When HfReSi (P-62m) is calculated with r2SCAN, the CIE 1976 lightness is 77, the CIE 1976 a* coordinate is -1, the CIELAB b* (+ yellow, − blue) is -1 and the CIELAB chroma C* is 2.

We ran r2SCAN on KAlB14 (#74) and found that its shortest B–B bond length is 1.77 angstrom, its Al–B nearest-neighbor distance is 2.10 angstrom and its K–B nearest-neighbor distance is 2.62 angstrom.

We ran r2SCAN on ScRu4Ge3 (#139) and found that its V/N is 14.0 Å3/atom.

We ran r2SCAN on Pt3Ga (P4/mbm) and found that its electric field gradient V_zz at Ga is -3.55 ×10²¹ V/m², its Ga-site field-gradient asymmetry parameter is 0.51, its magnitude of the Ga quadrupole coupling constant is 14.7 MHz and its maximum gallium nuclear quadrupole resonance (NQR) frequency is 7.66 MHz.

We ran r2SCAN+rVV10 on SrCdBiI (#166) and found that its distance to the convex hull is 13 meV/atom, its E_coh is 2.84 eV/atom, its ρ is 6.00 g/cm³ and its formation energy E_f calculated with spin–orbit coupling (SOC) is -1.001 eV/atom.

We ran r2SCAN on YVB4 (#191) and found that its avg. Bader vol. (Y) is 13.2 Å³, its avg. Bader vol. (V) is 8.3 Å³ and its avg. Bader vol. (B) is 9.1 Å³.

When Ba2SrCr2O6 (#139) is calculated with HSE06, the calculated lowest direct bandgap is 2.00 eV.

We ran r2SCAN on K3Hg2Cl2F5 (#139) and found that its electric field gradient V_zz at Cl is 12.6 ×10²¹ V/m², its Cl-site field-gradient asymmetry parameter is 0.00, its magnitude of the Cl quadrupole coupling constant is 25.0 MHz and its maximum chlorine nuclear quadrupole resonance (NQR) frequency is 12.5 MHz.

When Y5Cu4Al (#123) is calculated with r2SCAN, the V/N is 21.3 Å3/atom.

When Cr3N2 (#139) is calculated with r2SCAN, the mean net atomic charge of Cr from Bader analysis is 1.06 e and the mean net atomic charge of N from Bader analysis is -1.59 e.

We ran r2SCAN on Y4RhZn3 (P4/mmm) and found that its Y–Rh nearest-neighbor distance is 2.99 angstrom and its Y–Zn nearest-neighbor distance is 3.06 angstrom.

We ran r2SCAN on Y3Mg3IrZn2 (#189) and found that its calculated energy gap is 0.00 eV.

We ran r2SCAN on Au5Si2Bi2 (P-1) and found that its bulk resistivity times mean free path along the axis where the product is largest is 26.4 ×10⁻¹⁶ Ω m².

When CsGdCdS3 (#63) is calculated with r2SCAN+rVV10 shifted to the HSE06 gap, the index of refraction for a-polarized light (589 nm) is 2.30, the refractive index along the b axis at 589 nm is 2.19 and the c-axis refractive index at 589 nm is 2.32.

When Ca2AgUS5 (#36) is calculated with r2SCAN shifted to the HSE06 gap, the calculated energy difference ΔE (absorption onset minus band gap) is 0.24 eV, the absorption threshold for vertical transitions at α = 10 μm⁻¹ is 2.66 eV, the linear absorption coefficient (direct transitions, 589 nm) is 1.4 per μm and the ideal solar cell efficiency η (thickness L = 0.5 μm, direct absorption) is 19.8 %.

We ran r2SCAN on Ba2AlGe (#38) and found that its CIE 1976 lightness is 70, its CIE 1976 a* coordinate is 1, its CIELAB b* (+ yellow, − blue) is -4 and its CIELAB chroma C* is 4.

When Ti5Zn4Ga (#123) is calculated with r2SCAN, the real part of the dielectric function at 633 nm is 0.34 and the ε″(633 nm) is 18.

We ran r2SCAN+U on BaMnF6 (R-3) and found that its formation enthalpy is -3.25 eV/atom.

We ran r2SCAN+U on LuCoO3 perovskite (Pnma) and found that its DOS effective mass m_d* of the conduction band is 3.8 m_e, its effective density of states at the conduction band edge at 300 K is 1.8e+20 cm⁻³, its energy separation to the next conduction band is 0.00 eV, its effective mass of holes is 6.2 m_e, its effective hole mass for density of states calculations is 17 m_e and its N_V (300 K) is 1.7e+21 cm⁻³.

We ran r2SCAN on Nb12WSn3 (#47) and found that its avg. Bader vol. (Nb) is 17.0 Å³, its avg. Bader vol. (W) is 22.0 Å³ and its avg. Bader vol. (Sn) is 22.5 Å³.

We ran r2SCAN+rVV10 on LiCdInBr4 (P21/m) and found that its electric field gradient V_zz at In is -2.43 ×10²¹ V/m², its In-site field-gradient asymmetry parameter is 0.14, its magnitude of the In quadrupole coupling constant is 45.4 MHz and its maximum indium nuclear quadrupole resonance (NQR) frequency is 7.56 MHz.

We ran r2SCAN on V6NiAu (#200) and found that its avg. Bader vol. (V) is 11.7 Å³, its avg. Bader vol. (Ni) is 16.6 Å³ and its avg. Bader vol. (Au) is 22.0 Å³.

When LaPd2InGa2 (#164) is calculated with r2SCAN, the CIE 1976 lightness is 76, the CIE 1976 a* coordinate is -1, the CIELAB b* (+ yellow, − blue) is 10 and the CIELAB chroma C* is 10.

When TmBi2O4Cl (P4/mmm) is calculated with r2SCAN, the effective mass of electrons is 0.29 m_e.